Computed values

* FePt3Ni3 (R3m), (11-20) surface, 4.0 Å film: r²SCAN average nearest-neighbor distance ⟨dNN⟩ 2.428 Å, film thickness (nucleus to nucleus) 2.613 Å, closest atom–atom distance 2.242 Å
* monoclinic La3Ru2Cu4 (C2/m, No. 12), (010)-oriented surface, 4.2 Å film: r²SCAN average nearest-neighbor distance ⟨dNN⟩ 2.442 Å, film thickness (nucleus to nucleus) 3.984 Å, closest atom–atom distance 2.349 Å
* monoclinic BaCoTe2O8 (C2/m, No. 12), (100)-oriented surface, 8.5 Å film: HSE06 average nearest-neighbor distance ⟨dNN⟩ 1.852 Å, film thickness (nucleus to nucleus) 7.523 Å, closest atom–atom distance 1.579 Å
* Mn3N, slab cut parallel to the (11-20) plane, about 8 Å thick, with Fe for the outermost Mn: PBEsol average nearest-neighbor distance ⟨dNN⟩ 2.009 Å, thickness t measured between outermost atomic centres 6.506 Å, distance from a substituent to the closest unsubstituted atom of the slab 1.851 Å
* cubic Cs2AgGaCl6 (Fm-3m, No. 225), (110)-oriented surface, 10.8 Å film: HSE06 average nearest-neighbor distance ⟨dNN⟩ 2.628 Å, film thickness (nucleus to nucleus) 10.62 Å, closest atom–atom distance 2.237 Å
* tetragonal Li2Cu2TiS4 (I-42m, No. 121), (001)-oriented surface, 16.8 Å film: r²SCAN average nearest-neighbor distance ⟨dNN⟩ 2.290 Å, film thickness (nucleus to nucleus) 15.40 Å, closest atom–atom distance 2.208 Å
* Ra2TlTaO6 (Fm-3m), (110) surface, 6.0 Å film: HSE06 average nearest-neighbor distance ⟨dNN⟩ 2.148 Å, film thickness (nucleus to nucleus) 5.296 Å, closest atom–atom distance 1.827 Å
* monoclinic In3Al2NP4 (Cm, No. 8), (010)-oriented surface, 3.9 Å film: HSE06 average nearest-neighbor distance ⟨dNN⟩ 2.177 Å, film thickness (nucleus to nucleus) 3.095 Å, closest atom–atom distance 1.790 Å
* hexagonal SrAs (P-6m2, No. 187), (11-20)-oriented surface, 12.0 Å film: r²SCAN average nearest-neighbor distance ⟨dNN⟩ 2.799 Å, film thickness (nucleus to nucleus) 9.565 Å, closest atom–atom distance 2.517 Å
* D019 WIr3, (0001)-oriented surface, 4.4 Å film: r²SCAN average nearest-neighbor distance ⟨dNN⟩ 2.562 Å, film thickness (nucleus to nucleus) 2.107 Å, closest atom–atom distance 2.562 Å
* monoclinic ZrSnO4 (C2/c, No. 15), (010)-oriented surface, 10.6 Å film: HSE06 average nearest-neighbor distance ⟨dNN⟩ 1.996 Å, film thickness (nucleus to nucleus) 10.03 Å, closest atom–atom distance 1.946 Å
* orthorhombic La2RhSn4 (Amm2, No. 38), (010)-oriented surface, 4.6 Å film: PBEsol average nearest-neighbor distance ⟨dNN⟩ 2.835 Å, film thickness (nucleus to nucleus) 3.181 Å, closest atom–atom distance 2.646 Å